First-principles data

1. reaction Ru(tmm)(CO)3* → Ru(tmm)(CO)2* + CO* on Ru(10-15), tmm: trimethylenemethane: harmonic transition-state theory on rev-vdW-DF2 (remark: this method missed its lab check on barriers; an earlier saddle may be higher; it probably has a faster way to split; the saddle is mainly another motion than the bond's breaking) log10 of the forward rate constant in s⁻¹ at 200 °C 11.5, log10 of the forward rate constant in s⁻¹ at 300 °C 11.7, log10 of the forward rate constant in s⁻¹ at 400 °C 11.9, log10 kb (s⁻¹ per site, unit coverages) at 300 °C 2.9, base-10 logarithm of the reactive sticking coefficient at 300 °C 0.0
2. F-transfer step from adsorbed BH₂F to the Mo(321) surface, BH₂F* → BH₂* + F*: harmonic transition-state theory on r2SCAN+rVV10//rev-vdW-DF2 (remark: the same calculation in rev-vdW-DF2 missed its lab check on barriers) log10 of the forward rate constant in s⁻¹ at 200 °C 10.5, log10 of the forward rate constant in s⁻¹ at 300 °C 10.9, log10 of the forward rate constant in s⁻¹ at 400 °C 11.2, log10 kb (s⁻¹ per site, unit coverages) at 300 °C -1.9, base-10 logarithm of the reactive sticking coefficient at 300 °C 0.0